Simulation summary

| Crystal | Space group | Functional | Conduction-band density-of-states effective mass [m_0] | Effective density of states in the conduction band at 300 K [cm⁻³] | Energy offset of the second conduction band from the first [eV] | Effective mass of a hole (m*h) [m_0] | Hole DOS effective mass [m_0] | Valence band effective density of states Nv at 300 K [cm⁻³] |
|---|---|---|---|---|---|---|---|---|
| Th2H2TeSe2 | #166 | r²SCAN+rVV10 | 0.67 | 1.4e+19 | 0.06 | 1.2 | 4.5 | 2.4e+20 |
| YAgF4 | #65 | DFT (r2SCAN) | 0.62 | 1.2e+19 | 2.14 | 6.5 | 12 | 1e+21 |